Calculated properties

INT1 for F⁻-mediated Si–N bond cleavage in SiF$_3$–NHBH$_2$ (SiBN cluster model) in water, 3 further explicit waters, etchant at 1 mol/L, associative path; at this point: adduct by ωB97M-V/SMD//B3LYP-D4 => Wiberg bond index (WBI) for the Si-N bond to the departing group 0.69, IAO charge on the central Si atom 2.01 e, IAO charge on the leaving N -0.97 e